First-principles data

amorphous InGaZnO4 (cooled at 270 K/ps), O atom (bonded to 3 In; 2.76 Å from the defect) at an O vacancy holding one H (charge -1; as H on metal; the missing O was bonded to 2 In and 2 Zn; nearest metals Zn at 1.8 Å, In at 2.1 Å, Zn at 2.1 Å, In at 2.4 Å and Ga at 3.3 Å) | HSE06 on r2SCAN geometries (remark: such values missed their lab check; a learned potential made the glass; it may ionize in a larger cell; metals trap two of the electrons, and in HSE06 such forms are almost never as stable as charge +1) | ¹⁷O C_Q 6.41 MHz